Simulation summary

| Crystal | Space group | Functional | per-atom electron population of the occupied Ba(5p) states | Occupied Ba 5p band center relative to the valence band maximum [eV] | per-atom electron population of the occupied Cu(3d) states | Occupied Cu 3d band center relative to the valence band maximum [eV] | per-atom electron population of the occupied In(5s) states | Occupied In 5s band center relative to the valence band maximum [eV] |
|---|---|---|---|---|---|---|---|---|
| BaCu3InS4 | Ama2 | DFT (r2SCAN) | 6.0 | -13.02 | 9.8 | -1.97 | 1.0 | -7.29 |